Calculated properties

r2SCAN+rVV10 gives EuCaTe$_{2}$ [R$\bar{3}$m] a quadrupole coupling size (Eu) of 8.56 MHz, a highest NQR line (Eu) of 2.57 MHz, a field gradient Vzz (Te) of -0.20 ×10²¹ V/m² and a field gradient's asymmetry (Te) of 0.00. r2SCAN+U+rVV10 gives VK$_{2}$Cl$_{4}$F$_{2}$ [C2/m] an electron mass (at 18° from the normal to the bc plane) of 14 m_e, an electron mass (along b) of 19 m_e and an electron mass (at 18° from c) of 20 m_e.